DFT results

When Co₄CrMn₃S₈ (space group No. 81) is calculated with r2SCANh, the cell volume per atom is 20.0 Å^3/atom.
When ThIrAlH2 (space group P63/mmc) is calculated with r2SCAN, the ρ is 10.89 g/cm3, the atomization energy per atom is 5.00 eV/atom and the total DOS at the Fermi energy is 0.492 per eV per atom.